polar orthorhombic hafnium oxide (Pca21, no. 29), O-vacancy-assisted migration of O-site N, path: the lowest for long-range travel along one line, charge +1 / HSE06 hybrid DFT (remark: a rival form or path lies close; not checked against measurements) / volume of migration, defined as +∂Em/∂p: 2.0 Å3 / biaxial strain sensitivity of the activation energy for migration, (001) plane, tension positive: -269 meV/% / slope of the hopping barrier versus tensile strain for uniaxial loading along [100]: -73 meV/%
diamond cubic Si (Fd-3m), Pt migration by the interstitial mechanism, path: the lowest for long-range travel, charge 0 / r2SCAN meta-GGA (remark: an unconfirmed saddle; this method missed its lab check) / volume of migration, defined as +∂Em/∂p: -5.6 Å3 / minimum ∂Em/∂ε_biax over orientations, (001) plane, tensile strain positive: 37 meV/% / dE_m/dε for in-plane biaxial strain, (001) plane (ε > 0 in tension, max. over orientations): 54 meV/% / lowest (signed) strain coefficient of the migration energy among orientations, under uniaxial tension along [110]: 7 meV/% / maximum strain derivative of the migration barrier over orientations, uniaxial stress along [110] (tensile strain positive): 43 meV/%
alpha-alumina, O-vacancy-assisted migration of O-site F, path: the lowest for long-range travel, charge +1 / r2SCAN meta-GGA (remark: a rival form or path lies close; a doubtful electronic state; not checked against measurements) / volume of migration, defined as +∂Em/∂p: 2.9 Å3 / biaxial strain sensitivity of the activation energy for migration, (001) plane, tension positive: -174 meV/% / lowest (signed) strain coefficient of the migration energy among orientations, under uniaxial tension along [100]: -76 meV/% / maximum strain derivative of the migration barrier over orientations, uniaxial stress along [100] (tensile strain positive): -33 meV/%
tungsten (W), C(i) migration, path: the lowest for long-range travel / DFT (PBEsol) (remark: this method missed its lab check) / volume of migration, defined as +∂Em/∂p: 1.2 Å3 / minimum ∂Em/∂ε_biax over orientations, (110) plane, tensile strain positive: -77 meV/% / dE_m/dε for in-plane biaxial strain, (110) plane (ε > 0 in tension, max. over orientations): 68 meV/% / lowest (signed) strain coefficient of the migration energy among orientations, under uniaxial tension along [100]: -78 meV/% / maximum strain derivative of the migration barrier over orientations, uniaxial stress along [100] (tensile strain positive): 124 meV/%